Calculated properties

A neutral aluminum monovacancy (V_Al) in rhombohedral AlGaO₃ [#155] (40-atom supercell) was studied in r2SCAN, where its cell spin magnetic moment equals 3 μ_B and its largest local spin magnetic moment μ_spin equals 0.531 μ_B.